Computed values

## gaseous FeF3, name: iron trifluoride
binary-encounter-Bethe (BEB) theory on Hartree-Fock orbitals with an ωB97M-V threshold results
remark: not checked against measurements; Hartree-Fock's electronic state may differ from DFT's
total electron-impact ionization cross section Q<sub>ion</sub>(15 eV): 0.0698 Å²
total electron-impact ionization cross section Q<sub>ion</sub>(20 eV): 0.620 Å²
total electron-impact ionization cross section Q<sub>ion</sub>(30 eV): 2.29 Å²
total electron-impact ionization cross section Q<sub>ion</sub>(50 eV): 4.22 Å²
total electron-impact ionization cross section Q<sub>ion</sub>(70 eV): 5.11 Å²
total electron-impact ionization cross section Q<sub>ion</sub>(100 eV): 5.61 Å²

## elementary step Co(PF<sub>3</sub>)<sub>2</sub>* + * → Co(PF<sub>3</sub>)* + PF<sub>3</sub>* on Co(0001)
r2SCAN+rVV10//rev-vdW-DF2 results
remark: the same calculation in rev-vdW-DF2 missed its lab check; a bond is so stretched that an adsorbate may be little more than its pieces; a ligand is bound by another atom than usual; the saddle is mainly another motion than the bond's breaking; further bonds break past the saddle
transition-state energy relative to the adsorbed reactant: 0.14 eV

## InGaZnO<sub>4</sub> in a low-density amorphous state at 5.53 g/cm³, O atom (bonded to 1 In, 1 Ga and 1 Zn; 2.84 Å from the defect) at interstitial H (charge -1; as H on metal; nearest metals Zn at 1.6 Å, Zn at 1.7 Å, In at 3.2 Å, In at 3.4 Å and Zn at 3.4 Å)
LAK on r2SCAN geometries results
remark: such values missed their lab check; a learned potential made the glass; usually not the lowest form at this charge
¹⁷O QCC (C_Q): 4.55 MHz

## the reaction cyclo[C(CHCH)CHCHCHCH]* → cyclo[C(CHC)CHCHCHCH]* + H* on Rh(111)
harmonic transition-state theory on optB88-vdW//rev-vdW-DF2 results
remark: the same calculation in rev-vdW-DF2 missed its lab check on barriers
base-10 logarithm of the forward reaction rate constant in s⁻¹ at 200 °C: 7.8
base-10 logarithm of the forward reaction rate constant in s⁻¹ at 300 °C: 8.8
base-10 logarithm of the forward reaction rate constant in s⁻¹ at 400 °C: 9.4
log10 k<sub>b</sub> (s⁻¹ per site, unit coverages) at 300 °C: 8.2

## amorphous Al2O3 with 7.2 OH per nm², reaction O-H* + MoCl5 → O-MoCl4* + HCl at a full inhibitor layer of butyl(dimethylamino)dimethylsilane (bound by SiMe2(nBu)(NMe2) + H* → SiC6H15* + C2H7N; 2.7 per nm²), 1.11 nm² cell
r2SCAN+rVV10 results
remark: not checked against measurements; a higher saddle may lie on the way; from a constrained structure, not a true saddle; one patch of a glass that a learned potential made; the slab has a lower form
transition-state energy relative to the separated reactants: 2.39 eV
barrier height measured from the adsorbed state: 3.04 eV
ΔE<sub>TS</sub>, inhibited minus uninhibited surface, each at its best site: 3.71 eV

## freestanding ZrO<sub>2</sub> membrane with (001) faces and 2 cation layers, derived from the polar oIII polymorph (Pca2_1), 2 H<sub>2</sub>O added per 27 Å² cell on each of the two surfaces, polar c axis, (+) and (−) faces those of the as-cut slab
HSE06 on r2SCAN+rVV10 geometries results
remark: not checked against measurements; the film left that phase as it relaxed, and what it became depends on the search; sensitive to the arrangement of H; the k-mesh can miss a band edge
ionization potential (IP) on the positive-polarization side: 5.98 eV
IE of the P⁻ face: 5.98 eV
electron affinity of the positive polar surface: 0.72 eV
electron affinity (EA) on the face with negative polarisation charge: 0.72 eV
calculated band-gap energy (counting any surface states): 5.26 eV

## amorphous InGaZnO_x (In/Ga/Zn molar ratio 1/1/2), O atom (bonded to 1 In, 2 Ga and 1 Zn at 1.89 to 2.29 Å), defect-free, melt-quenched sample 1
DFT-r2SCAN results
remark: such values missed their lab check; a learned potential made the glass
¹⁷O QCC (C_Q): -4.38 MHz
electric-field-gradient (EFG) asymmetry η: 0.62

## amorphous InGaZnO_x (In/Ga/Zn molar ratio 1/1/4), O atom (bonded to 1 In, 1 Ga and 1 Zn; 2.89 Å from the defect) at an O vacancy (charge 0; the missing O was bonded to 2 Ga and 1 Zn; nearest metals Ga at 1.4 Å, Ga at 1.6 Å, Zn at 1.7 Å, Ga at 3.1 Å and Ga at 3.5 Å)
HSE06 on r2SCAN geometries results
remark: such values missed their lab check; a learned potential made the glass; the sign means little, as η is near 1
¹⁷O QCC (C_Q): -3.41 MHz

## Cp adsorbed on Al/Ni-terminated NiAl(110) precovered with 0.6 Ni(Cp) per nm², 1.64 nm² surface supercell
optB88-vdW//rev-vdW-DF2 results
remark: the same calculation in rev-vdW-DF2 missed its lab check on clean surfaces
formation energy referenced to gas-phase CH<sub>4</sub> and H<sub>2</sub>: 5.49 eV

## bare (110) face of tungsten, reaction Hf(NMe2)4 → Hf(NMe2)3* + NMe2* (Hf(NMe2)4 = tetrakis(dimethylamido)hafnium) at a full inhibitor layer of p-toluidine (bound by toluidine → C7H8N* + ½ H2; 2.0 per nm²), 10 Pa gas pressure, 1.48 nm² cell
transition-state theory on r2SCAN+rVV10 results
remark: not checked against measurements; an unconfirmed saddle; the inhibitors move aside, over an unknown barrier; with estimated vibrations
log10(ν / s⁻¹) of the reaction out of the adsorbed state at 250 °C: 8.2
log k (base 10, k in s⁻¹) for the surface reaction from the adsorbed state at 250 °C: -13.1

## (2×1)-reconstructed Si<sub>0.5</sub>Ge<sub>0.5</sub>(100) surface with each dimer atom capped by a single hydrogen atom, reaction Si-H* + SiH2Cl2 → Si-SiH2Cl* + HCl (ligand exchange on a hydrogen-ended surface), surface cell area 1.22 nm²
transition-state theory on ωB97M-V//r2SCAN+rVV10 with a CCSD(T) cluster correction results
remark: not checked against measurements; one random arrangement of the alloy
log10 of the number of barrier crossings per second per free site from the gas at 1 Torr, 100 °C: -22.3
log10 of the number of barrier crossings per second per free site from the gas at 1 Torr, 200 °C: -17.1
log10 of the number of barrier crossings per second per free site from the gas at 1 Torr, 300 °C: -13.8
log10 of the number of barrier crossings per second per free site from the gas at 1 Torr, 400 °C: -11.3
log10[k(100 °C)/s⁻¹], starting from the adsorbed state: -15.2
log10[k(200 °C)/s⁻¹], starting from the adsorbed state: -9.3

## dissociative electron capture by AlF<sub>2</sub>(NH<sub>2</sub>) in the gas phase giving AlF<sub>2</sub> + NH<sub>2</sub>⁻
r2SCAN-D4//ωB97X-D3(BJ) results
remark: not checked against measurements
thermodynamic energy threshold E<sub>thr</sub> at 0 K: 3.82 eV

## adsorbate-free Ir (111) facet, C atom (in CH3; bonded to 3 H, and to Ir of the surface; one of 2 alike) of reacted GaMe3 (split into CH3Ga (on Ir) and 2 × CH3 (on Ir)), θ = 0.98 nm⁻²
r2SCAN+rVV10 results
remark: other products may be lower
length of the C–H bond: 1.09 Å
C–Ir(surf) bond length: 2.11 Å
vertical distance above the highest heavy atom of the adsorbate-free surface: 2.2 Å

## 3C-SiC (F-43m) with Sb on 3.7% of the C sites (1.8×10²¹ cm⁻³), periodic array of neutral dopants, at the undoped r2SCAN lattice, no spin-orbit coupling
HSE06 on r2SCAN geometries results
remark: not checked against measurements
rigid-band Fermi level above the CBM of the pristine host at the same electron density: 0.728 eV
Fermi-level DOS of the undoped crystal in the rigid-band approximation (RBA) at the same electron density n: 4.2e+21 per eV per cm³

## *CCHCHCHCC → *CCCHCHCC + *H over Mo(321)
rev-vdW-DF2 results
remark: not checked against measurements
ΔE<sub>rxn</sub> (species adsorbed separately): -0.13 eV

## gas-phase dissociative electron attachment e⁻ + InMe(NHMe) → InMe⁻ + NHMe
B2GP-PLYP-D3(BJ)//ωB97X-D3(BJ) results
remark: not checked against measurements
thermodynamic energy threshold E<sub>thr</sub> at 0 K: 1.19 eV

## H<sub>2</sub>O<sub>2</sub>-mediated Y–O bond scission in the Y<sub>2</sub>O<sub>3</sub> model cluster Y(OH)F(H<sub>2</sub>O)-OY(OH)<sub>2</sub>(H<sub>2</sub>O) in water without cleavage of the etchant's O–O bond, 1 M etchant, 3 extra explicit solvent waters, competing path to the lowest found, bond from metal to incoming group forms first
LC-ωPBE-D3(BJ)/SMD//B3LYP-D4 results
remark: this method missed its lab check; the metal has fewer neighbors than in many solids, so may react far more easily than its film; the metal may hold too few waters; ωB97M-V's barriers on metals are below measured ones; forms with a further bridge, which can be much lower, were left out
effective activation Gibbs energy at 25 °C (maximum rise above the lowest preceding minimum, reactants included): 43.0 kJ/mol

## gas-phase dissociative ionization e⁻ + TiCp2Cl → TiCp2 + Cl⁺ + 2 e⁻
PBE0-D3(BJ)//ωB97X-D3(BJ) results
remark: not checked against measurements
thermodynamic energy threshold E<sub>thr</sub> at 0 K: 17.26 eV

## amorphous SiO2 of ordinary density, built by bond switching, one CO2 molecule, at one cell's lowest site, centred 3.04 Å from the nearest atom of the undisturbed glass, closest contact C to O 3.04 Å, at rest
r2SCAN+rVV10 results
remark: the glass is a bond-switching model
guest harm. vib. freq. (highest, glass fixed): 2400 1/cm
2nd highest harmonic normal-mode frequency of the gas species with the glass network fixed: 1350 1/cm
3rd highest harmonic normal-mode frequency of the gas species with the glass network fixed: 640 1/cm
4th highest harmonic normal-mode frequency of the gas species with the glass network fixed: 640 1/cm
5th highest harmonic normal-mode frequency of the gas species with the glass network fixed: 120 1/cm
6th highest harmonic normal-mode frequency of the gas species with the glass network fixed: 90 1/cm

## a-Ga<sub>2</sub>O<sub>3</sub>, Ga atom (with a share of the trapped electrons; neighbours O at 1.87, 1.87 and 1.88 Å; nearest metal Ga at 2.36 Å; 4.85 Å from the defect) at an O vacancy holding one H (charge -1; as H on metal; the missing O was bonded to 3 Ga; nearest metals Ga at 1.6 Å, Ga at 1.9 Å, Ga at 2.4 Å, Ga at 3.2 Å and Ga at 3.5 Å)
DFT-r2SCAN results
remark: such values missed their lab check; a learned potential made the glass; metals trap two of the electrons, and in HSE06 such forms are almost never as stable as charge +1
quadrupole interaction constant C_Q of the ⁷¹Ga nucleus: -26.3 MHz
electric-field-gradient (EFG) asymmetry η: 0.28

## the gas-phase addition MoO2I2 + HI → MoO(OH)I3
ωB97M-V//ωB97X-D3(BJ) results
transmission coefficient κ (Eckart tunneling, highest TS, 100 °C): 2.7
transmission coefficient κ (Eckart tunneling, highest TS, 200 °C): 1.8
transmission coefficient κ (Eckart tunneling, highest TS, 300 °C): 1.5
transmission coefficient κ (Eckart tunneling, highest TS, 400 °C): 1.3

## zinc blende GaAs [F-43m], substitutional antimony on the gallium site (Sb<sub>Ga</sub>), defect charge of +2
DFT-PBEsol results
remark: from a small supercell, whose images affect the defect strongly
on-site IFC of Sb (isotropic): 10.7 eV/Å²

## cleavage of the AsOI–I bond in gas-phase AsOI<sub>2</sub>
CCSD(T)//ωB97X-D3(BJ) results
remark: not checked against measurements
energy required to break the bond at T = 0 K: 0.30 eV

## proton bound to O at the head-to-tail 90° domain wall on (011) in polar orthorhombic (Pca21) HfO2, a twin that exchanges b and c, by the operation (a,c,b), charge +1, defect at (0.25, 0.75, 0.75) of the non-polar parent's cell, 3-fold O site, one defect per 74 Å² of wall, wall moving with oxygen staying in its cation tetrahedron
LDA on r2SCAN+rVV10 geometries results
remark: not checked against measurements; the periodic cell distorts the wall's potential step; the wall slides freely from some places; uncorrected for its images' field, which can attract the wall
overall DW propagation barrier across the defect site (easier direction): 0.427 eV
highest overall energy barrier for domain-wall motion past the defect in the harder direction: 0.644 eV

## second transition state in the aqueous cleavage of the Si-N bond of SiH-NH at a corner of the cage Si4(NH)6, whose other corners bear H (a cluster model of silicon nitride) by F⁻, 3 further explicit waters, etchant at 1 mol/L, associative path; at this point: H transfer
B3LYP-D4/C-PCM results
Si–N_LG distance (LG: leaving group): 1.977 Å
magnitude of the imaginary vibrational frequency: 1070 1/cm

## 4H-SiC (P63mc) with Bi on 6.25% of the C sites (3.0×10²¹ cm⁻³), periodic array of neutral dopants, site beside 4 Si (hexagonal), at the undoped r2SCAN lattice, site symmetry 3m, no spin-orbit coupling
HSE06 on r2SCAN geometries results
remark: not checked against measurements; another form is close in energy, and other methods may prefer it; the valence band edge is ill-defined
calculated mean energy of the second-lowest minority-spin impurity band in the gap (above the valence band edge): 1.48 eV
calculated bottom of the second-lowest minority-spin impurity band in the gap (above the valence band edge): 0.61 eV
calculated top of the second-lowest minority-spin impurity band in the gap (above the valence band edge): 2.78 eV
filling of the second-lowest minority-spin impurity band in the gap: 89 %
share on Bi of the second-lowest minority-spin impurity band in the gap: 27 %
contribution of the neighbors of Bi to the second-lowest minority-spin impurity band in the gap: 26 %

## bare AlN(10-10), S atom (in C2H5S; bonded to C, and to 2 Al of the surface) of reacted EtSH (split into C2H5S (on Al) and H (on N)), coverage 1.08 per nm²
r2SCAN ΔSCF on r2SCAN+rVV10 geometries results
remark: not checked against measurements; other products may be lower
binding-energy shift ΔE<sub>b</sub> of the S 2p3/2 photoelectron peak from that of S bound to H and C in gas-phase EtSH: -2.18 eV
initial-state part of the S 2p3/2 shift (relative to S bonded to H and C in gaseous EtSH): -0.06 eV
final-state (screening) part of the S 2p3/2 shift (relative to S bonded to H and C in gaseous EtSH): -2.12 eV

## a-HfF<sub>4</sub>, reaction Hf* + 4 F* + 2 Zn(C2H5)2(g) → Hf vacancy + HfF2(C2H5)2(g) + 2 ZnF(C2H5)(g) at a top Hf atom (originally bonded to 6 F), surface unit cell of 1.39 nm²
RPBE//r2SCAN+rVV10 results
remark: r2SCAN+rVV10 missed its lab check on which materials etch; one site of one small amorphous model
overall energy of reaction per atom etched: 2.97 eV

## wurtzite GaN with Zn on 16.7% of the cation sites and Hf on 16.7% of the cation sites, stress-free, one quasi-random Ga32Zn8Hf8N48 cell
r2SCAN+rVV10 results
remark: not checked against measurements
a: 3.259 Å
cell parameter c: 5.213 Å

## an extra H atom in amorphous Ti35Al15N50, in one cell, at the highest saddle of the easiest endless path, with nearby atoms N 1.28, Ti 1.88, Ti 1.92, Ti 2.02 Å away, without zero-point energy
DFT-r2SCAN results
remark: not checked against measurements; for H in metallic glasses such barriers are mostly above the measured ones; a learned potential made the glass
per-atom activation energy of the permeation coefficient with H<sub>2</sub> gas as the reference state: 1.63 eV
diffusion energy barrier: 2.06 eV

## RuAl [Pm-3m], ruthenium-site vacancy (V<sub>Ru</sub>)
RPBE results
remark: the same calculation in r2SCAN missed its lab check on diffusion in compounds; uses lower magnetic states in which it wasn't relaxed
effective E<sub>f</sub> of the defect in stoichiometric material at 300 °C: 1.40 eV

## the reaction C2H5* → CH3CH* + H* on Si-terminated TiSi(210) (axes b < c < a)
harmonic transition-state theory on rev-vdW-DF2 results
remark: this method missed its lab check on barriers; the barrier may be too low, as DFT didn't follow the whole path
base-10 logarithm of the forward reaction rate constant in s⁻¹ at 200 °C: 7.0
base-10 logarithm of the forward reaction rate constant in s⁻¹ at 300 °C: 7.9
base-10 logarithm of the forward reaction rate constant in s⁻¹ at 400 °C: 8.6
log10 k<sub>b</sub> (s⁻¹ per site, unit coverages) at 300 °C: 5.2